First-principles data

1. rock-salt ZnO (Fm-3m), (110) surface, 6.1 Å film: PW91 IP 5.30 eV; vs measured: ZnO (P63mc): ionisation energy = 7.92 eV
2. Pt4GeSi3 (Pmn21), neutral Pt vacancy (site 3 of 3), 32-atom cell: LDA density of electronic states g(E) within roughly 0.4 eV on either side of the Fermi level 0.259 states/eV per atom
3. γ-MoC(112̄0) surface, 7.3 Å thin film: GGA-PBE work function φ 4.22 eV; vs measured: MoC (phase not stated): work function = 3.8 eV
4. GaAl3PSb3 (Cm), (010) surface, 4.2 Å film: HSE E_vac − E_CBM 3.52 eV